First-principles data

## elementary reaction Ta(CH3O)3(NH2)* + H* → Ta(CH3O)2(NH2)* + CH3OH* on ε-TaN(10-11) with N termination
optB88-vdW//rev-vdW-DF2 results
remark: the same calculation in rev-vdW-DF2 missed its lab check; a much lower path may exist; only an estimate, as no saddle converged
reaction barrier referenced to the separately adsorbed reactants: 2.38 eV

## the reaction cyclo[C(CH2O)CHCHCHCH]* + O* → cyclo[C(CHO)CHCHCHCH]* + OH* on Pt(111)
RPBE//rev-vdW-DF2 results
reaction barrier referenced to the separately adsorbed reactants: 1.19 eV

## the reaction Co(acac)3* + H* → Co(acac)2* + Hacac* on Co/Si-terminated CoSi2(110), Hacac: acetylacetone (enol), acac: acetylacetonate
optB88-vdW//rev-vdW-DF2 results
remark: the same calculation in rev-vdW-DF2 missed its lab check; only an estimate, as no saddle converged
reaction barrier referenced to the separately adsorbed reactants: 1.01 eV

## reaction HfCp(NH)Cl3* + H* → HfCp(NH)Cl2* + HCl* on Hf/N-terminated HfN(100)
r2SCAN+rVV10//rev-vdW-DF2 results
remark: the same calculation in rev-vdW-DF2 missed its lab check; only an estimate, as no saddle converged; a reactant or product has no intact minimum
reaction barrier referenced to the separately adsorbed reactants: 3.83 eV

## the reaction WO(OH)Cl2* + H* → WOCl2* + H2O* on W(110)
optB88-vdW//rev-vdW-DF2 results
remark: the same calculation in rev-vdW-DF2 missed its lab check; the path's real top is probably higher; only an estimate, as no saddle converged; further bonds break past the saddle
reaction barrier referenced to the separately adsorbed reactants: 1.25 eV

## the reaction CH2CHCO* + O* → CHCHCO* + OH* on Ni(111)
RPBE//rev-vdW-DF2 results
reaction barrier referenced to the separately adsorbed reactants: 1.20 eV

## step Al(CH3)2* + ZrCl4* → Al(CH3)2Cl* + ZrCl3* on ZrAl3(110) (D0_23 structure, Al-terminated)
r2SCAN+rVV10//rev-vdW-DF2 results
remark: the same calculation in rev-vdW-DF2 missed its lab check
reaction barrier referenced to the separately adsorbed reactants: 0.95 eV

## reaction H2O* + Br* → HBr* + OH* on Mo/Si-terminated tetragonal MoSi2(110)
rev-vdW-DF2 results
remark: this method missed its lab check
reaction barrier referenced to the separately adsorbed reactants: 0.87 eV

## step MoF5* + H* → MoF4* + HF* on Mo(110) with a preadsorbed H coverage of 10.7 nm⁻², 1.12 nm² cell
RPBE//rev-vdW-DF2 results
remark: an adsorbed state may be short-lived; only an estimate, as no saddle converged
reaction barrier referenced to the separately adsorbed reactants: 1.67 eV

## reaction Rh(acac)(cod)* + O* → Rh(cod)* + CH3C(O)2CHC(CH3)O* on Rh(211) precovered with 7.9 O per nm², 1.78 nm² cell, acac: acetylacetonate, cod: 1,5-cyclooctadiene
rev-vdW-DF2 results
remark: this method missed its lab check on clean surfaces' barriers; the surface itself rearranges; the layer rearranges into a higher form than its reference, and a lower one may exist; only an estimate, as no saddle converged
reaction barrier referenced to the separately adsorbed reactants: 1.64 eV

## the reaction Nb(CH3)3Cl2* + H* → Nb(CH3)2Cl2* + CH4* on Si-terminated NbSi2(10-12) precovered with 9.8 H per nm², 1.53 nm² cell
rev-vdW-DF2 results
remark: this method missed its lab check on clean surfaces' barriers; the layer rearranges into a higher form than its reference, and a lower one may exist
reaction barrier referenced to the separately adsorbed reactants: 0.50 eV
ΔΔE_TS (covered − clean, each vs. gas phase): 0.49 eV

## elementary step CCH2CHCC* + O* → CCHCHCC* + OH* on Ir(100)
rev-vdW-DF2 results
remark: this method missed its lab check
reaction barrier referenced to the separately adsorbed reactants: 1.28 eV